{"compound": "SiO2", "space_group": "P3121", "system": "α-quartz structure, in tension along [10-11], other stresses relaxed", "method": "DFT-PBEsol", "remark": "the indices depend on the axes' setting, which may be turned 180° about c from the usual one", "tensile stress (true) at 1% extension [GPa]": 0.63, "tensile stress (true) at 2.5% extension [GPa]": 1.52, "tensile stress (true) at 5% extension [GPa]": 3.14, "tensile stress (true) at 7.5% extension [GPa]": 5.72, "tensile stress (true) at 8.8% extension [GPa]": 7.82, "tensile stress (true) at 10% extension [GPa]": 10.1}
{"compound": "TaN", "space_group": "P-6m2", "system": "WC-type structure, in uniaxial strain normal to (10-10), lateral lattice held", "method": "DFT-PBEsol", "tensile stress (true) at 1.2% extension [GPa]": 7.75, "tensile stress (true) at 3% extension [GPa]": 18.5, "tensile stress (true) at 6% extension [GPa]": 34.2, "tensile stress (true) at 9% extension [GPa]": 46.6, "tensile stress (true) at 12% extension [GPa]": 56.0, "tensile stress (true) at 15% extension [GPa]": 62.3}
{"compound": "GaAs", "space_group": "F-43m, #216", "system": "ordered alloy with P substituting for 1 of 4 As atoms, Ga4As3P (P-43m), uncharged cell, stretched in the [111] direction with all other strains free to relax", "method": "RPBE", "tensile stress (true) at 14.1% extension [GPa]": 10.2, "tensile stress (true) at 15% extension [GPa]": 10.2, "tensile stress (true) at 16.2% extension [GPa]": 9.83, "tensile stress (true) at 17.5% extension [GPa]": 8.11}
{"compound": "cubic W", "space_group": "Im-3m, #229", "system": "relaxed [100] tensile loading at a fixed hydrostatic pressure of 8 GPa, with the pressurized crystal as the stress and strain reference", "method": "DFT-r2SCAN", "tensile stress (true) at 1% extension [GPa]": 4.75, "tensile stress (true) at 2.5% extension [GPa]": 11.3, "tensile stress (true) at 5% extension [GPa]": 20.3, "tensile stress (true) at 7.5% extension [GPa]": 27.4, "tensile stress (true) at 10% extension [GPa]": 31.8, "tensile stress (true) at 12.5% extension [GPa]": 33.4}
{"compound": "Si", "space_group": "Fd-3m, #227", "system": "ordered alloy with C substituting for 1 of 16 Si atoms, Si15C (F-43m), uncharged cell, stretched in the [111] direction with all other strains free to relax", "method": "DFT-r2SCAN", "remark": "the structure may change to another form before the highest stress", "tensile stress (true) at 10.6% extension [GPa]": 15.0, "tensile stress (true) at 11.2% extension [GPa]": 15.2, "tensile stress (true) at 12.5% extension [GPa]": 15.5, "tensile stress (true) at 15% extension [GPa]": 16.5, "tensile stress (true) at 17.5% extension [GPa]": 16.9, "tensile stress (true) at 18.8% extension [GPa]": 17.0}
{"compound": "tetragonal TaAl3", "space_group": "I4/mmm, #139", "system": "D022 structure, in tension along [110], other stresses relaxed", "method": "RPBE", "tensile stress (true) at 15% extension [GPa]": 20.9, "tensile stress (true) at 17.5% extension [GPa]": 21.3, "tensile stress (true) at 20% extension [GPa]": 20.9, "tensile stress (true) at 22.5% extension [GPa]": 19.8}
{"compound": "cubic AlAs", "space_group": "F-43m, #216", "system": "[110] tensile deformation with full transverse and shear relaxation", "method": "DFT-PBEsol", "tensile stress (true) at 1% extension [GPa]": 1.06, "tensile stress (true) at 2.5% extension [GPa]": 2.51, "tensile stress (true) at 5% extension [GPa]": 4.72, "tensile stress (true) at 7.5% extension [GPa]": 6.67, "tensile stress (true) at 10% extension [GPa]": 8.38, "tensile stress (true) at 12.5% extension [GPa]": 9.80}
{"compound": "AlN", "space_group": "P63mc, #186", "system": "ordered alloy with Ga substituting for 1 of 4 Al atoms, hexagonal wurtzite, P3m1-symmetric Al3GaN4 cell with no net charge, containing pure Ga (0001) atomic layers, stretched along [0001], free of lateral and shear stress", "method": "DFT-r2SCAN", "tensile stress (true) at 15% extension [GPa]": 40.4, "tensile stress (true) at 16.2% extension [GPa]": 39.9, "tensile stress (true) at 17.5% extension [GPa]": 38.0}
{"compound": "tetragonal Ru2Al3", "space_group": "I4/mmm, #139", "system": "Os2Al3 structure, under uniaxial tensile stress along [001]", "method": "RPBE", "tensile stress (true) at 1% extension [GPa]": 2.00, "tensile stress (true) at 2.5% extension [GPa]": 4.60, "tensile stress (true) at 5% extension [GPa]": 7.94, "tensile stress (true) at 7.5% extension [GPa]": 10.3, "tensile stress (true) at 10% extension [GPa]": 12.1, "tensile stress (true) at 12.5% extension [GPa]": 13.5}
{"compound": "cubic TiN", "space_group": "Fm-3m, #225", "system": "under uniaxial strain perpendicular to (110), in-plane lattice parameters fixed", "method": "DFT-PBEsol", "remark": "past the first instability in r2SCAN", "tensile stress (true) at 9% extension [GPa]": 37.3, "tensile stress (true) at 12% extension [GPa]": 44.9, "tensile stress (true) at 15% extension [GPa]": 50.6, "tensile stress (true) at 18% extension [GPa]": 54.8, "tensile stress (true) at 21% extension [GPa]": 57.6, "tensile stress (true) at 24% extension [GPa]": 59.2}
{"compound": "tetragonal WSi2", "space_group": "I4/mmm, #139", "system": "C11b phase, tensile loading in the [100] direction at a fixed hydrostatic pressure of −2 GPa, remaining stresses relaxed, stress and strain measured from the hydrostatically loaded crystal", "method": "DFT-PBEsol", "tensile stress (true) at 1% extension [GPa]": 3.84, "tensile stress (true) at 2.5% extension [GPa]": 9.17, "tensile stress (true) at 5% extension [GPa]": 17.1, "tensile stress (true) at 7.5% extension [GPa]": 23.8, "tensile stress (true) at 10% extension [GPa]": 29.4, "tensile stress (true) at 12.5% extension [GPa]": 34.0}
{"compound": "Ge", "space_group": "Fd-3m, #227", "system": "ordered alloy with B substituting for 1 of 16 Ge atoms, Ge15B (F-43m), uncharged cell, stretched in the [111] direction with all other strains free to relax", "method": "RPBE", "tensile stress (true) at 13.8% extension [GPa]": 10.8, "tensile stress (true) at 14.5% extension [GPa]": 11.0, "tensile stress (true) at 15% extension [GPa]": 11.0, "tensile stress (true) at 15.3% extension [GPa]": 10.8, "tensile stress (true) at 15.6% extension [GPa]": 10.6, "tensile stress (true) at 16.2% extension [GPa]": 10.8}
{"compound": "Mo", "space_group": "Im-3m", "system": "in tension along [210], other stresses relaxed", "method": "RPBE", "tensile stress (true) at 12.5% extension [GPa]": 23.8, "tensile stress (true) at 15% extension [GPa]": 23.2}
{"compound": "cubic Al", "space_group": "Fm-3m, #225", "system": "relaxed [100] tensile loading at a fixed hydrostatic pressure of 8 GPa, with the pressurized crystal as the stress and strain reference", "method": "DFT-PBEsol", "remark": "past the first instability in r2SCAN", "tensile stress (true) at 17.5% extension [GPa]": 14.8, "tensile stress (true) at 20% extension [GPa]": 16.2, "tensile stress (true) at 22.5% extension [GPa]": 17.5, "tensile stress (true) at 25% extension [GPa]": 18.6, "tensile stress (true) at 27.5% extension [GPa]": 19.5, "tensile stress (true) at 30% extension [GPa]": 20.1}
{"compound": "hexagonal Co", "space_group": "P63/mmc, #194", "system": "relaxed [2-1-10] tensile loading at a fixed hydrostatic pressure of 4 GPa, with the pressurized crystal as the stress and strain reference", "method": "DFT-PBEsol", "tensile stress (true) at 1% extension [GPa]": 3.11, "tensile stress (true) at 2.5% extension [GPa]": 7.15, "tensile stress (true) at 5% extension [GPa]": 11.9, "tensile stress (true) at 6.2% extension [GPa]": 13.3, "tensile stress (true) at 7.5% extension [GPa]": 14.2, "tensile stress (true) at 8.4% extension [GPa]": 14.3}
{"compound": "hexagonal GaN", "space_group": "P63mc, #186", "system": "wurtzite, [2-1-10] tension at a fixed hydrostatic pressure of 8 GPa, other stress components relaxed, stress and strain relative to the hydrostatic state", "method": "DFT-r2SCAN", "tensile stress (true) at 15% extension [GPa]": 33.8, "tensile stress (true) at 17.5% extension [GPa]": 36.7, "tensile stress (true) at 20% extension [GPa]": 38.6, "tensile stress (true) at 22.5% extension [GPa]": 39.1, "tensile stress (true) at 23.8% extension [GPa]": 38.3}